First-principles data

RPBE with the computational hydrogen electrode run on Ni3Pd/Ni(111) (ε = −1.3%) finished: ORR overpotential η_ORR = 1.20 V
RPBE with the computational hydrogen electrode run on Pt(111) with a subsurface Cu monolayer finished: ORR overpotential η_ORR = 0.504 V, η_HER = 0.16 V